We ran PBEsol on HSE06 geometries on the Al–Cl complex (Al_Zr–Cl_O) in baddeleyite (ZrO2) (charge -1, spin 1/2, on the O site with 3 Zr at a mean 2.09 Å, about C1 symmetry, nucleus: Zr with 6 O at 2.11 to 2.29 Å and 1 Cl at 2.52 Å, with the most spin) (remark: not checked against measurements) and found that its quadrupole coupling eQVzz/h of ⁹¹Zr is -19.6 MHz.